Simulation summary

| crystal | space group | system | functional | remark | result |
|---|---|---|---|---|---|
| PbGeP2 | P3m1 | - | PET-OMAD-S+D3(BJ) (machine-learned potential) | doubtful: the cell is unstable against strain in DFT | elastic modulus C11 78.32 GPa; elastic modulus C12 26.73 GPa; elastic modulus C13 7.92 GPa; elastic modulus C33 61.02 GPa; elastic modulus C44 -11.52 GPa |
| Y3Sc4GaN8 | No. 47 | - | HSE06+D3(BJ)-ATM | - | computed direct gap Eg,dir 1.145 eV |
| TaCu | R-3m | - | DFT (r2SCAN) | doubtful: it includes the strain energy of another functional's geometry | E_f 0.31 eV per atom |
| Co3Cu2 | No. 71 | uniaxially strained by +1.6% along [100] | MACE-MPA-0 (machine-learned potential) | - | E_strain 1.728 meV per atom; uniaxial stress σ (positive in tension) 2.962 GPa |
| Ta3NbO10 | No. 6 | +2.4% isotropic strain within the (001) plane | DFT-LDA | - | mean atomic volume 17.4 Å3/atom |
| Ta3VO10 | No. 38 | [001]–[100] shear strain: +3% | DFT (r2SCAN) | - | E_strain -0.657 meV per atom; shear stress -0.204 GPa |
| Ba2CaTeO6 | No. 87 | - | DFT (PBE) | - | static relative permittivity 19.7 |
| Sn2CO6 | No. 21 | - | SCAN | - | computed direct gap Eg,dir 2.251 eV |